Calculated properties

Within r2SCAN, rock salt sodium fluoride (Fm-3m, #225) is found to have a harmonic vibrational heat capacity per unit volume at 298 K calculated with r2SCAN of 3.06 MJ/(m³·K).